| crystal | symmetry | case | theory | remark | result |
|---|---|---|---|---|---|
| Li<sub>2</sub>Ag<sub>3</sub>F<sub>6</sub> | #12 | cell parameters taken from Li<sub>2</sub>Cu<sub>3</sub>F<sub>6</sub> | DFT-PBEsol | doubtful: the average over energy may be far from the value at the Fermi level itself, and can even change the other way | density of states within about 0.4 eV of the Fermi energy 0.459 states/eV per atom |
| Ti3AlB2 | P63/mmc | - | PBE+SOC | - | density of states within about 0.4 eV of the Fermi energy 0.669 states/eV per atom |
| RuCo<sub>3</sub>NiSi<sub>10</sub> | #44 | (001) in-plane biaxial strain of +3%, no out-of-plane cell relaxation | DFT-r2SCAN | - | density of states within about 0.4 eV of the Fermi energy 0.373 states/eV per atom; direction-averaged in-plane stress σ<sub>ip</sub> (positive for tension) 11.09 GPa |
| Ru<sub>3</sub>AuAlB<sub>7</sub> | #6 | -2% isotropic strain within the (001) plane | WC | - | density of states within about 0.4 eV of the Fermi energy 0.248 states/eV per atom |
| W2TiMoSe8 | Pmm2 | - | DFT-r2SCAN | - | density of states within about 0.4 eV of the Fermi energy 0.247 states/eV per atom |
| Mg3FeTe4 | P-4m2 | - | DFT (LDA) | - | density of states within about 0.4 eV of the Fermi energy 0.414 states/eV per atom; largest on-site spin moment 2.690 μ_B |
| Ta<sub>5</sub>NbN<sub>6</sub> | #8 | uniaxially strained by -3% along [010] | DFT-PBEsol | doubtful | density of states within about 0.4 eV of the Fermi energy 0.113 states/eV per atom |
| Nb<sub>2</sub>TiVO<sub>8</sub> | #8 | - | DFT-r2SCAN | - | density of states within about 0.4 eV of the Fermi energy 0.235 states/eV per atom; spin polarization P close to the Fermi level 52.05 %; largest on-site spin moment 1.353 μ_B |
| CoCuSb6 | Pmn21 | +4.5% uniaxial strain along [010], other dimensions held | r2SCAN+rVV10 | - | density of states within about 0.4 eV of the Fermi energy 0.492 states/eV per atom |
| Y<sub>5</sub>Pb<sub>3</sub> | #193 | - | DFT-r2SCAN | - | density of states within about 0.4 eV of the Fermi energy 0.573 states/eV per atom |
| Hf<sub>3</sub>WGe<sub>3</sub>Si<sub>5</sub> | #3 | - | DFT-r2SCAN | - | density of states within about 0.4 eV of the Fermi energy 0.260 states/eV per atom |
| PbSi<sub>5</sub>C<sub>5</sub>Sn | #156 | - | DFT-r2SCAN | - | density of states within about 0.4 eV of the Fermi energy 0.118 states/eV per atom |